DFT results

At the r²SCAN ΔSCF on r²SCAN+rVV10 geometries level, a surface Ru atom (bonded to 6 Al and 4 Ru, and to Cl of the adsorbate; 0.2 Å above the adsorbate-free surface's top heavy atom; one of 4 alike) beside intact adsorbed TaCl5 on bare RuAl(110) (coverage 1.00 per nm²) (remark: its lab check passed, but had no case like this; at best metastable, as a reacted form is lower) shows a Ru 3d5/2 relative binding energy (substrate line set to zero) of 0.27 eV, a ΔBE_initial(Ru 3d5/2) vs. substrate peak of 0.38 eV and a Ru 3d5/2 XPS shift due to final-state effects, measured from the substrate's own peak of -0.11 eV.